Task: estimate the harmonic transition-state theory on r2SCAN+rVV10//rev-vdW-DF2 result for the reaction Si2H6* → 2 SiH3* on Si-terminated C49-TiSi2(021) (axes a < c < b) (remark: the same calculation in rev-vdW-DF2 missed its lab check on barriers; the path may rise further; only an estimate, as no saddle converged; further bonds break past the saddle).
Answer: log10 of the rate constant of the forward reaction in s⁻¹ at 200 °C 10.4, log10 of the rate constant of the forward reaction in s⁻¹ at 300 °C 10.7, log10 of the rate constant of the forward reaction in s⁻¹ at 400 °C 10.9, log10 of the reverse rate coefficient in s⁻¹ per surface site at 300 °C, for unit coverages of the reacting species -4.1 and log10 of the reactive sticking probability at 300 °C -2.5

Task: estimate the scalar-relativistic MP2 result for the Ne + Rh system (two neutral atoms in free space) (collision: head-on, energy: CM frame, electronic state: lowest found) (remark: not checked against measurements; less sure, as one determinant describes the pair poorly).
Answer: distance of closest approach r_0 at E = 1 eV 1.935 Å, distance of closest approach r_0 at E = 3 eV 1.688 Å and distance of closest approach r_0 at E = 100 eV 0.923 Å

Task: estimate the ωB97X-D3(BJ) result for an intermediate complex in the gas-phase conversion of IrCl3 and SiH4 into Ir(SiH3)Cl2 and HCl (triplet, whose only reacting bonds are the old Ir-Cl and the new Ir-Si).
Answer: length of the Ir–Cl bond that is cleaved in the reaction 2.24 Å, MBO of the Ir–Cl bond that breaks in the reaction 0.99, length of the H–Si bond that is cleaved in the reaction 2.08 Å, MBO of the H–Si bond that breaks in the reaction 0.18, Ir-Si internuclear distance for the bond formed in going from reactants to products 2.38 Å and Mayer bond order of the new Ir–Si bond made by the reaction 0.83

Q: What does r2SCAN give for a Zn atom (bonded to 4 O; 3.73 Å from the defect) at interstitial H (charge -1; as a hydroxyl; nearest metals Zn at 2.5 Å, In at 2.7 Å, Ga at 2.7 Å, Ga at 2.9 Å and Ga at 3.0 Å) in amorphous multicomponent oxide with In, Ga and Zn cations in a mole ratio of 2:1:2 (remark: such values missed their lab check; a learned potential made the glass; it may ionize in a larger cell; metals trap two of the electrons, and in HSE06 such forms are almost never as stable as charge +1; includes a lasting rearrangement of the glass; the sign means little, as η is near 1)?
A: The zinc-67 quadrupolar coupling C_Q is 18.4 MHz and the asymmetry parameter η of the electric field gradient tensor is 0.98.

Task: estimate the r2SCAN+rVV10//rev-vdW-DF2 result for CH3NH(ads) → CH2NH(ads) + H(ads) on hexagonal MoSi2(10-11) (Si termination) (remark: the same calculation in rev-vdW-DF2 missed its lab check).
Answer: E_a from the adsorbed reactant 1.42 eV

Q: What does r2SCAN give for polar orthorhombic (Pca21) HfO2 with uncompensated vacancies on 3.12% of the O sites (clamped to the polar phase's (111) plane at -2% biaxial strain, in its own lowest orientation, Hf32O62 cell) (remark: not checked against measurements)?
A: The shortest axis of the pseudocubic unit cell is 4.993 Å, the b_pc (a_pc ≤ b_pc ≤ c_pc) is 5.004 Å and the longest pseudocubic lattice parameter is 5.195 Å.

Task: estimate the r2SCAN result for Te at the Σ5 (310)[001] symmetric tilt grain boundary in fcc Cu (one solute atom per 0.81 nm²) (remark: not checked against measurements).
Answer: free surface segregation energy E_seg (bulk Cu substitutional reference, as-cleaved solute site, exothermic negative) -2.90 eV

Task: estimate the r2SCAN+rVV10//rev-vdW-DF2 result for the Langmuir–Hinshelwood step cyclo[C(CHC)CH(O)CCHCHCH](a) + O(a) → cyclo[C(CHC)CCHCHCCH(O)](a) + OH(a) over Ru(10-15) (remark: not checked against measurements).
Answer: reaction energy for separately adsorbed reactants and products 0.51 eV

Task: estimate the LC-ωPBE-D3(BJ)/SMD//B3LYP-D4 result for the aqueous cleavage of the Si-O bond of Si(CH3)(OH)2-OSiH3 (a cluster model of a low-k organosilicate) by HF with H3PO4 (3 further explicit waters, etchant at 1 mol/L, its parts already together, associative path) (remark: this method missed its lab check).
Answer: Gibbs free energy of association of the separated reactants into the reactant complex at 25 °C 26.8 kJ mol⁻¹, relative Gibbs energy of TS1 (Si-F bond forming and H transfer, 25 °C, separated reactants taken as zero) 69.1 kJ mol⁻¹, relative Gibbs energy of intermediate 1 (adduct, 25 °C, separated reactants = 0) 51.8 kJ mol⁻¹, relative free energy at 25 °C of the adduct formed as the second intermediate, with the sum of the isolated reactants set to zero 58.4 kJ mol⁻¹ and product-complex free energy at 25 °C, referenced to the free reactants 20.9 kJ mol⁻¹

Q: What does PBEsol on HSE06 geometries give for Al on Ga's site next to interstitial O in InGaZnO4 in P2/m (Ga and Zn ordered in rows, charge +1, spin 1/2, about Cs symmetry, nucleus: In with 6 O at 2.09 to 2.27 Å, 3.01 Å from the atom with the most spin, mean of 2 alike)?
A: The indium-115 quadrupole coupling constant eQV_zz/h is 176 MHz and the N↑ − N↓ in the atom's Voronoi cell is 0.006 electrons.

Task: estimate the ωB97M-V/SMD//B3LYP-D4 with no outer waters result for the aqueous [Ce(SO4)2(H2O)6]⁻ ion (tricapped trigonal prismatic, doublet, ligand bound by 3 sulfuryl O; ligand, in any protonation state: sulfate).
Answer: HOMO level -8.703 eV, LUMO eigenvalue (state may have diffuse character) 0.409 eV, implicit solvation energy -610.8 kJ mol⁻¹ and electric dipole moment with respect to the center of mass 32.71 D

Q: What does LAK on r2SCAN geometries give for an O atom (bonded to 3 In and 1 Ga; 2.48 Å from the defect) at interstitial H (charge -1; as a hydroxyl; nearest metals In at 2.5 Å, Ga at 2.5 Å, In at 2.6 Å, In at 2.6 Å and In at 2.9 Å) in amorphous oxide of In and Ga in the atomic ratio 2:1 (remark: such values missed their lab check; a learned potential made the glass; it may ionize in a larger cell; metals trap two of the electrons, and in HSE06 such forms are almost never as stable as charge +1; includes a lasting rearrangement of the glass)?
A: The NQCC C_Q for ¹⁷O is 2.35 MHz.

Task: estimate the collision-limit rate theory on ωB97M-V//ωB97X-D3(BJ) result for the ligand redistribution ScBr3(g) + Al(CH3)2Cl(g) → ScBr2Cl(g) + Al(CH3)2Br(g) (remark: not checked against measurements; no saddle was found, and the real rate may be far lower; the pair may be trapped as a complex).
Answer: log₁₀ of an upper limit to the reaction efficiency per collision at 100 °C in the high-pressure limit -0.2, log₁₀ of an upper limit to the reaction efficiency per collision at 200 °C in the high-pressure limit -0.1, log₁₀ of an upper limit to the reaction efficiency per collision at 300 °C in the high-pressure limit -0.1 and log₁₀ of an upper limit to the reaction efficiency per collision at 400 °C in the high-pressure limit -0.1

Task: estimate the HSE06 on r2SCAN+rVV10 geometries result for anatase TiO2 with 1 Ca for Ti and 1 O vacancy in 16 formula units (lowest arrangement found, stress-free) (remark: the same calculation in r2SCAN+rVV10 missed its lab check; the rutile cell can't hold a distortion that may lower it; these methods wrongly put other TiO2 phases below rutile).
Answer: relative energy (rutile = 0) -118.4 meV per formula unit

Task: estimate the PBE0-D3(BJ)//ωB97X-D3(BJ) result for the gas-phase dissociative ionization e⁻ + ZnEt(OH) → ZnEt⁺ + OH + 2 e⁻ (remark: not checked against measurements).
Answer: reaction threshold energy from thermochemistry at 0 K 11.14 eV

Q: What does PBE0-D3(BJ) give for the gas-phase reaction As(iPr)3 → As(iPr)2 + iPr?
A: The bond dissociation enthalpy at 298 K is 230.5 kJ mol⁻¹ and the ΔS of reaction at T = 298 K and p = 1 bar is 209 J/(mol K).